W-Ru compound WRu3 (space group No. 139) by r²SCAN -> plasma frequency 6.52 eV, rms Fermi velocity 5.51 ×10⁵ m/s, resistivity times mean free path 6.83 ×10⁻¹⁶ Ω m², lowest plasma frequency 6.18 eV, highest plasma frequency 6.69 eV, resistivity times mean free path along best axis 6.52 ×10⁻¹⁶ Ω m²
Y-Ag-Au compound Y2AgAu (space group No. 123) by r²SCAN -> plasma frequency 5.09 eV, rms Fermi velocity 6.53 ×10⁵ m/s, resistivity times mean free path 12.7 ×10⁻¹⁶ Ω m², lowest plasma frequency 4.95 eV, highest plasma frequency 5.16 eV, resistivity times mean free path along best axis 12.5 ×10⁻¹⁶ Ω m²
hafnium titanium indium boride (HfTi2InB) (space group No. 123) by r²SCAN -> plasma frequency 1.34 eV, rms Fermi velocity 2.32 ×10⁵ m/s, resistivity times mean free path 68.6 ×10⁻¹⁶ Ω m², lowest plasma frequency 1.32 eV, highest plasma frequency 1.34 eV, resistivity times mean free path along best axis 67.4 ×10⁻¹⁶ Ω m²
Ca-Pt-Bi compound CaPtBi (space group No. 216) by r2SCAN+rVV10 -> plasma frequency 4.62 eV, rms Fermi velocity 5.74 ×10⁵ m/s, resistivity times mean free path 14.1 ×10⁻¹⁶ Ω m²
Sr-Rh-Sn compound Sr2RhSn8 (space group No. 123) by r²SCAN -> plasma frequency 3.30 eV, rms Fermi velocity 6.58 ×10⁵ m/s, resistivity times mean free path 32.1 ×10⁻¹⁶ Ω m², lowest plasma frequency 2.59 eV, highest plasma frequency 3.60 eV, resistivity times mean free path along best axis 27.8 ×10⁻¹⁶ Ω m²
cerium nickel boride (Ce2Ni21B6) (space group No. 225) by r²SCAN -> plasma frequency 2.63 eV, rms Fermi velocity 1.84 ×10⁵ m/s, resistivity times mean free path 14.9 ×10⁻¹⁶ Ω m²
palladium platinum antimonide (PdPtSb) (space group No. 62) by r²SCAN -> plasma frequency 4.69 eV, rms Fermi velocity 5.80 ×10⁵ m/s, resistivity times mean free path 13.9 ×10⁻¹⁶ Ω m², lowest plasma frequency 3.52 eV, highest plasma frequency 5.54 eV, resistivity times mean free path along best axis 10.7 ×10⁻¹⁶ Ω m²
lanthanum aluminum germanide (LaAl3Ge2) (space group No. 194) by r²SCAN -> plasma frequency 5.51 eV, rms Fermi velocity 7.86 ×10⁵ m/s, resistivity times mean free path 13.6 ×10⁻¹⁶ Ω m², lowest plasma frequency 4.19 eV, highest plasma frequency 6.07 eV, resistivity times mean free path along best axis 11.5 ×10⁻¹⁶ Ω m²
La-Pd-Ag compound LaPd4Ag2 (space group No. 139) by r²SCAN -> plasma frequency 3.86 eV, rms Fermi velocity 5.06 ×10⁵ m/s, resistivity times mean free path 18.3 ×10⁻¹⁶ Ω m², lowest plasma frequency 3.85 eV, highest plasma frequency 3.89 eV, resistivity times mean free path along best axis 16.8 ×10⁻¹⁶ Ω m²
Y-Ni-Al compound Y3Ni3Al8 (space group No. 12) by r²SCAN -> plasma frequency 2.93 eV, rms Fermi velocity 3.78 ×10⁵ m/s, resistivity times mean free path 23.2 ×10⁻¹⁶ Ω m², lowest plasma frequency 2.41 eV, highest plasma frequency 3.67 eV, resistivity times mean free path along best axis 14.8 ×10⁻¹⁶ Ω m²
Gd-Y-Pt-Ga compound GdYPt2Ga4 (space group No. 38) by r²SCAN -> plasma frequency 3.70 eV, rms Fermi velocity 5.24 ×10⁵ m/s, resistivity times mean free path 20.4 ×10⁻¹⁶ Ω m², lowest plasma frequency 3.44 eV, highest plasma frequency 3.93 eV, resistivity times mean free path along best axis 18.7 ×10⁻¹⁶ Ω m²
V-W-Ru compound V4WRu (space group No. 65) by r²SCAN -> plasma frequency 5.61 eV, rms Fermi velocity 6.02 ×10⁵ m/s, resistivity times mean free path 9.84 ×10⁻¹⁶ Ω m², lowest plasma frequency 5.05 eV, highest plasma frequency 6.04 eV, resistivity times mean free path along best axis 8.64 ×10⁻¹⁶ Ω m²
Ti2AuN MAX phase by r²SCAN -> plasma frequency 2.92 eV, rms Fermi velocity 3.27 ×10⁵ m/s, resistivity times mean free path 20.2 ×10⁻¹⁶ Ω m², lowest plasma frequency 2.33 eV, highest plasma frequency 3.18 eV, resistivity times mean free path along best axis 16.9 ×10⁻¹⁶ Ω m²
Y-Pd-Sn compound YPd4Sn (space group No. 55) by r²SCAN -> plasma frequency 4.09 eV, rms Fermi velocity 4.89 ×10⁵ m/s, resistivity times mean free path 16.0 ×10⁻¹⁶ Ω m², lowest plasma frequency 3.29 eV, highest plasma frequency 4.68 eV, resistivity times mean free path along best axis 12.6 ×10⁻¹⁶ Ω m²
niobium sulfide (Nb3S5) (space group No. 1) by r²SCAN -> plasma frequency 0.48 eV, rms Fermi velocity 1.90 ×10⁵ m/s, resistivity times mean free path 441 ×10⁻¹⁶ Ω m², lowest plasma frequency 0.42 eV, highest plasma frequency 0.53 eV, resistivity times mean free path along best axis 361 ×10⁻¹⁶ Ω m²
NaGe6As6 (space group No. 12) by r²SCAN -> plasma frequency 2.50 eV, rms Fermi velocity 4.35 ×10⁵ m/s, resistivity times mean free path 37.0 ×10⁻¹⁶ Ω m², lowest plasma frequency 1.72 eV, highest plasma frequency 3.28 eV, resistivity times mean free path along best axis 23.0 ×10⁻¹⁶ Ω m²
ilmenite silver bismuthate by r²SCAN -> plasma frequency 0.77 eV, rms Fermi velocity 1.52 ×10⁵ m/s, resistivity times mean free path 191 ×10⁻¹⁶ Ω m², lowest plasma frequency 0.75 eV, highest plasma frequency 0.79 eV, resistivity times mean free path along best axis 170 ×10⁻¹⁶ Ω m²
copper manganese indium telluride (CuMnIn2Te4) (space group No. 121) by r2SCAN+rVV10 -> plasma frequency 2.14 eV, rms Fermi velocity 3.62 ×10⁵ m/s, resistivity times mean free path 45.3 ×10⁻¹⁶ Ω m², lowest plasma frequency 2.11 eV, highest plasma frequency 2.20 eV, resistivity times mean free path along best axis 42.9 ×10⁻¹⁶ Ω m²
Y5PTe4 (space group No. 139) by r2SCAN+rVV10 -> plasma frequency 3.75 eV, rms Fermi velocity 6.06 ×10⁵ m/s, resistivity times mean free path 22.1 ×10⁻¹⁶ Ω m², lowest plasma frequency 1.47 eV, highest plasma frequency 4.47 eV, resistivity times mean free path along best axis 15.9 ×10⁻¹⁶ Ω m²
manganese chromium sulfide (MnCrS4) (space group No. 10) by r2SCAN+rVV10 -> plasma frequency 2.18 eV, rms Fermi velocity 3.06 ×10⁵ m/s, resistivity times mean free path 33.4 ×10⁻¹⁶ Ω m², lowest plasma frequency 1.61 eV, highest plasma frequency 2.65 eV, resistivity times mean free path along best axis 22.3 ×10⁻¹⁶ Ω m²
Ti-Mn-Co compound Ti4MnCo (space group No. 123) by r²SCAN -> plasma frequency 4.06 eV, rms Fermi velocity 3.28 ×10⁵ m/s, resistivity times mean free path 10.4 ×10⁻¹⁶ Ω m², lowest plasma frequency 3.11 eV, highest plasma frequency 4.46 eV, resistivity times mean free path along best axis 8.81 ×10⁻¹⁶ Ω m²
vanadium telluride (V2Te) (space group No. 129) by r2SCAN+rVV10 -> plasma frequency 2.46 eV, rms Fermi velocity 2.70 ×10⁵ m/s, resistivity times mean free path 24.2 ×10⁻¹⁶ Ω m², lowest plasma frequency 0.60 eV, highest plasma frequency 2.98 eV, resistivity times mean free path along best axis 16.7 ×10⁻¹⁶ Ω m²
Mg4CuGa (space group C2/c) by r²SCAN -> plasma frequency 5.33 eV, rms Fermi velocity 7.71 ×10⁵ m/s, resistivity times mean free path 14.6 ×10⁻¹⁶ Ω m², lowest plasma frequency 4.97 eV, highest plasma frequency 5.65 eV, resistivity times mean free path along best axis 13.4 ×10⁻¹⁶ Ω m²
CoGeRuO6 (space group No. 163) by r2SCAN+U -> plasma frequency 1.44 eV, rms Fermi velocity 1.53 ×10⁵ m/s, resistivity times mean free path 37.6 ×10⁻¹⁶ Ω m², lowest plasma frequency 1.41 eV, highest plasma frequency 1.49 eV, resistivity times mean free path along best axis 35.7 ×10⁻¹⁶ Ω m²